[harmonic transition-state theory on rev-vdW-DF2] the reaction MoF6* → MoF5* + F* on Mo(321) precovered with 5.4 CH3 per nm², 1.11 nm² cell (remark: this method missed its lab check on clean surfaces' barriers; may be too fast, as any rise to the separated fragments isn't counted; further bonds break past the saddle): log10 of the reactive sticking coefficient at 300 °C, neglecting site blocking by the layer = 0.0
[transition-state theory on r2SCAN+rVV10] Si(100)-(2×1), with one OH and one H on each dimer, and every OH on the same side of the row, reaction O-H* + O-AlMe(OiPr)* → (O)2Al(OiPr)* + CH4 (later ligand exchange; following O-H* + AlMe2(OiPr) → O-AlMe(OiPr)* + CH4; the grafted Al is bonded to one O and one OH of the surface), 1.18 nm² cell (remark: this method missed its lab check on barriers): decimal log of the per-second rate constant for surmounting the reaction barrier at 100 °C = 3.4, decimal log of the per-second rate constant for surmounting the reaction barrier at 200 °C = 5.4, decimal log of the per-second rate constant for surmounting the reaction barrier at 300 °C = 6.7, decimal log of the per-second rate constant for surmounting the reaction barrier at 400 °C = 7.6
[HSE06-D3(BJ)//r2SCAN+rVV10] α-AlF3(01-12) decorated with a single added AlF3 unit, ligand transfer F* + BCl3 → Cl* + BFCl2, which hands Cl to the added Al atom (originally bonded to 5 F; already with 1 Cl in place of as many F), 1.92 nm² cell (remark: not checked against measurements): initial-state adsorption energy E_ads (negative values indicate binding) = -1.03 eV, ΔE (separated reactants → separated products) = -0.10 eV, reaction energy to the adsorbed products, referenced to the separated reactants, excluding desorption = -0.67 eV, E_des(product) = 0.57 eV
[HSE06 ΔSCF on r2SCAN+rVV10 geometries] hydroxyl-covered wurtzite-type ZnO(0001) bearing 5.6 bridge-bonded OH groups per square nanometer, surface Zn atom (bonded to 4 O; 1.3 Å below the adsorbate-free surface's top heavy atom; one of 4 alike) beside intact adsorbed C2H4, coverage 0.92 per nm² (remark: the slab has an unscreened polarization field; the slab's own field lowers the top's lines by roughly 0.2 eV against the substrate's; its calibration, in a metal, may not carry over; a bond of the surface opens): Zn 2p3/2 binding energy (referenced to the vacuum level of the adsorbate-free surface, calibrated to one measured line) = 1024.52 eV
[r2SCAN+rVV10] wurtzite Ga0.67Sc0.33N(0001) capacitor with short-circuited Ag(111) electrodes, 8 cation planes thick, ordered alloy with zigzag chains of the rarer cation, fcc Ag strained to fit the film, abrupt single-domain model, planes counted from the interface that the polarization points away from (remark: not checked against measurements): layer-resolved out-of-plane cation–anion polar shift (cation layer 1) = 0.57 angstrom, layer-resolved out-of-plane cation–anion polar shift (cation layer 2) = 0.55 angstrom, layer-resolved out-of-plane cation–anion polar shift (cation layer 3) = 0.56 angstrom, layer-resolved out-of-plane cation–anion polar shift (cation layer 4) = 0.56 angstrom, layer-resolved out-of-plane cation–anion polar shift (cation layer 5) = 0.56 angstrom, layer-resolved out-of-plane cation–anion polar shift (cation layer 6) = 0.56 angstrom
[HSE06 on r2SCAN+rVV10 geometries] (B, Gd)-codoped w-AlN with B on 8.33% and Gd on 8.33% of cation sites, stress-free, one quasi-random Al40B4Gd4N48 cell, uniform polarization reversal through the layered hexagonal structure (remark: 4f levels left out): computed VBM–CBM gap (at the transition state) = 3.70 eV
[r2SCAN with a full core hole] non-crystalline In-Ga oxide of metal composition In:Ga = 1:2, O atom (neighbours Ga at 1.85 Å (which has 4 O), Ga at 1.92 Å (4 O), In at 2.11 Å (5 O); 2.26 Å from the defect) at an O vacancy (charge +2; the missing O was bonded to 1 In and 2 Ga; nearest metals Ga at 2.0 Å, Ga at 2.3 Å, In at 2.5 Å, Ga at 2.9 Å and Ga at 3.1 Å), 1 eV broadening, energy scale calibrated to ZnO's measured peak (remark: not checked against measurements; a learned potential made the glass): O K-edge XANES peak height (absolute cross section, peak 1 of 4) = 0.96 Mb, X-ray absorption cross-section σ at the 2nd of 4 O K-edge peaks = 0.95 Mb, maximum cross-section of the 3rd of 4 peaks in the O K-edge absorption spectrum = 1.06 Mb, σ_abs at the 4th of 4 O K-edge maxima = 0.31 Mb
[r2SCAN+rVV10] MoCl5 on an otherwise clean Ta(110) surface, coverage 0.81 per nm², intact (remark: at best metastable, as a reacted form is lower in r2SCAN+rVV10): shortest bond from adsorbate Mo to surface Ta = 2.62 angstrom, shortest bond from adsorbate Cl to surface Ta = 2.59 angstrom, largest Mo-Cl bond length change upon adsorption = 0.346 angstrom
[RPBE//rev-vdW-DF2] reaction SiH3CH3* → CH3* + SiH3* on Si-terminated C54-TiSi2(111) precovered with 10.3 CH3 per nm², 1.36 nm² cell (remark: the layer has a lower arrangement that the search missed; the surface itself rearranges; counts from the reactant's rearranged layer; may include a further rebuilding of the surface; the barrier may be too low, as DFT didn't follow the whole path): saddle-point energy with respect to the gaseous reactant = 3.50 eV
[r²SCAN] amorphous phase of In-Ga-Zn-O with 2:1:1 cation stoichiometry, Zn atom (bonded to 4 O and 1 H; to 5 O without the defect; 1.92 Å from the defect) at an O vacancy holding one H (charge +1; as H on metal; the missing O was bonded to 3 In and 1 Zn; nearest metals In at 2.0 Å, Zn at 2.0 Å, In at 2.3 Å, In at 2.4 Å and Ga at 3.2 Å) (remark: not checked against measurements; a learned potential made the glass; without the cell's charged background, about 0.2 eV higher per unit of positive charge; with the core hole its sign may differ): initial-state Zn 1s core-level binding energy shift relative to the Zn average in the defect-free film = 0.24 eV, initial-state Zn 1s core-level shift (CLS) from the same atom's binding energy in the pristine structure = 0.66 eV
[HSE06 on r2SCAN geometries] low-density amorphous InGaZnO4 (4.75 g/cm³), O atom (neighbours Ga at 1.82 Å (which has 4 O), Zn at 1.98 Å (4 O), In at 2.15 Å (3 O); 3.28 Å from the defect) at an O vacancy holding one H (charge 0; as H on metal; the missing O was bonded to 1 Ga and 2 Zn; nearest metals Ga at 1.7 Å, Zn at 2.8 Å, Zn at 2.8 Å, In at 3.0 Å and In at 3.6 Å) (remark: a learned potential made the glass; this form is never the stable one in HSE06): s-projected atomic spin population (PAW sphere) = 0.008 electrons, p-projected spin density integrated over the atomic PAW sphere = 0.074 electrons
[r2SCAN molecular dynamics] BN [F-43m], recoiling N atom, bonded to 4 B, 184-atom cell at 0 K, kicked along [-0.2 -1 -0.57], 29° from pointing at a bonded neighbour, on a line that passes 0.8 Å from the B atom 1.4 Å ahead (remark: not checked against measurements; from the kinematics of one head-on collision with a free atom): E_min of Xe ions to transfer Ed (any surviving defect) = 98.2 eV, electron beam energy threshold for any lasting displacement damage = 185 keV
[r2SCAN+rVV10] hydroxylated hexagonal La2O3(0001) surface with 10.0 OH/nm², reaction O-H* + WF6 → O-WF5* + HF (first ligand exchange), 1.20 nm² cell (remark: this method missed its lab check on barriers; a higher saddle may lie on the way; a more strongly bound state lies off this path; other bonds change too): activation energy with respect to the adsorbed reactant = 0.94 eV
[HSE06 ΔSCF on r2SCAN+rVV10 geometries] bare monoclinic ZrO2(-111), surface O atom (bonded to 2 Zr, and to Hf of the adsorbate; 0.1 Å above the adsorbate-free surface's top heavy atom) beside the adsorbed product of the step Hf(NMe2)3* → Hf(NMe2)2* + NMe2* (earlier: Hf(NMe2)4 dissociates at its bond to NMe2), coverage 0.75 per nm² (remark: its lab check passed, but had no case like this; the product may have lower forms): O 1s binding energy (referenced to the vacuum level of the adsorbate-free surface, calibrated to one measured line) = 535.22 eV, ΔBE(O 1s) vs. the substrate peak = 0.04 eV
[HSE06 on r2SCAN geometries] amorphous Ga-Zn oxide (Ga:Zn = 1:1), O atom (bonded to 1 Ga and 3 Zn at 1.86 to 2.11 Å), defect-free, quenched sample 6 (remark: such values missed their lab check; a learned potential made the glass): ¹⁷O quadrupole coupling C_Q (eQV_zz/h) = -2.99 MHz
[r2SCAN-D4/SMD//B3LYP-D4] Si-N bond-breaking reaction in wet etching of silicon nitride (modeled as a Si(NH2)(OH)2-N(SiH3)2 cluster) by aqueous OH⁻ with N(CH3)4⁺, 3 further explicit waters, etchant at 1 mol/L, its parts already together, associative path (remark: this method missed its lab check; ωB97M-V's Si-N barriers are far below those from measured etch rates): Gibbs energy of activation at 25 °C taken as the largest increase from the reactants or any preceding minimum = 61.4 kJ/mol, lg(k/s⁻¹) per bond from Eyring theory at 25 °C and c(preassociated etchant) = 1 mol/L = 2.0
[transition-state theory on r2SCAN+rVV10] organosilicate glass (SiCOH) with CH3/Si = 1/3 (Si30C10O55H30 model), reaction Si-CH3 + HBr → Si-Br + CH4 of one molecule with one Si-CH3 bond, at one 1.83 Å bond picked as typical, with the attacked Si bonded to 3 O and 1 C, and the leaving C to 3 H and 1 Si at angles of 110°, 110° and 112° to the bond (remark: not checked against measurements; the glass is a bond-switching model; no tunnelling or back reaction): log₁₀ A (pre-exponential factor A in s⁻¹, with zero-point correction, 25 °C) = 13.0, base-10 logarithm of the unimolecular rate constant in s⁻¹ for reaction of the pre-reactive complex at 400 °C = 0.9, log₁₀ of the pseudo-first-order rate constant per bond in s⁻¹, in equilibrium with gas at 1 bar and 400 °C = -7.5, log₁₀ A (pre-exponential factor A in s⁻¹, with zero-point correction, 400 °C) = 12.8, base-10 logarithm of the unimolecular rate constant in s⁻¹ for reaction of the pre-reactive complex at 900 °C = 5.9, log₁₀ of the pseudo-first-order rate constant per bond in s⁻¹, in equilibrium with gas at 1 bar and 900 °C = -1.9
[r2SCAN on r2SCAN+rVV10 geometries] GeSe with an amorphous structure, one H2O molecule, at one cell's bottleneck, centred 1.98 Å from the nearest atom of the undisturbed glass, closest contact H to Se 2.06 Å (remark: not checked against measurements; a learned potential made the glass; a lower path may be missing): permeation barrier (highest point on the lowest-barrier path through the glass, relative to the free gas) = 0.81 eV, migration energy Em (deepest site to the peak of the lowest-barrier path across the glass) = 1.09 eV
[HISS] V_O near the Al2SiO5/GaN(0001) interface, 3.3 Å into the amorphous Al2SiO5 from interface 1, the Ga face, (0001), of GaN against Al2SiO5, at a site bonded to 2 Al + 1 Si (remark: one site in one model; a metastable level in HSE06; the same calculation in HSE06 missed its lab check): ε(+1/0) − E_VBM, GaN = 2.15 eV
[DD-r2SCAN] monoclinic hafnium oxide [P21/c], Ti substituting for Hf paired with the N interstitial (Ti(Hf)–N(i)), net spin 1 μB at charge 0 and 0 μB at charge -1 (remark: one charge is never the lowest (negative U); the host also self-traps holes; such values missed their lab check): PL FWHM (0 K, hole capture, initial charge -1) = 0.58 eV
[HSE] periclase (magnesium oxide), N substituting for O paired with a missing Mg atom (N(O)–V(Mg)), charge -1, spin 1, about C2v symmetry, nucleus: Mg with 5 O at 2.03 to 2.15 Å and 1 N at 2.19 Å, 2.19 Å from the atom with the most spin, mean of 4 alike: ²⁵Mg NQCC = -3.02 MHz, EFG asymmetry (Vxx − Vyy)/Vzz = 0.69, spin density integrated over the atom's Voronoi cell = 0.009 electrons, s-projected spin magnetization within the atom's PAW sphere = -0.001 electrons, p-projected spin magnetization within the atom's PAW sphere = 0.001 electrons, d-orbital spin population in the atom's PAW sphere = 0.002 electrons
[HSE] wurtzite AlN [P63mc], Be on Al's site next to Be on Al's site, in its lowest form at each charge (remark: not checked against measurements): formation enthalpy change ΔHf of the defect (q = -1, EF = E_VBM) at -1.5% hydrostatic volumetric strain = -126 meV, formation enthalpy change ΔHf of the defect (q = -1, EF = E_VBM) at +1.5% hydrostatic volumetric strain = 112 meV, ΔE_form (-2% biaxial strain, (001) plane, q = -1, EF at VBM) = -180 meV, ΔE_form (+2% biaxial strain, (001) plane, q = -1, EF at VBM) = 109 meV, formation energy at -1% strain under [100] uniaxial stress relative to the unstrained crystal, charge state -1, energetically most favourable orientation, Fermi level at the valence band maximum = -25 meV, formation energy at +1% strain under [100] uniaxial stress relative to the unstrained crystal, charge state -1, energetically most favourable orientation, Fermi level at the valence band maximum = 20 meV
[HSE] ordered Hf0.5Zr0.5O2 [Pc], W substituting for Hf paired with a missing O atom (W(Hf)–V(O)), polar orthorhombic phase, Hf and Zr in alternate (001) planes, charge +1, spin 1/2, on the O site with 2 Hf and 2 Zr at a mean 2.19 Å, about C1 symmetry, nucleus: Hf with 7 O at 2.04 to 2.24 Å, 3.5 Å from the atom with the most spin (remark: hardly checked against measurements for such a metal; the isotropic part lacks core polarization): isotropic hyperfine coupling constant of ¹⁷⁷Hf = 16.0 MHz, ¹⁷⁷Hf anisotropic hyperfine parameter b (A∥ = a + 2b) = 0.74 MHz
[HISS] Si vacancy with added H near the interface of SiO2 on 4H-SiC(11-20), 2.3 Å into the 4H-SiC from interface 1 (remark: one site in one model; the defect moves or rebonds away from this site; its rebonding leaves an atom further out short of a bond; the passivant doesn't stay bonded at the defect; its depth differs with its charge; not checked against measurements): passivation energy E_pass vs. H2 molecules at EF = Ev + Eg/2 of 4H-SiC (exothermic if negative) = -1.21 eV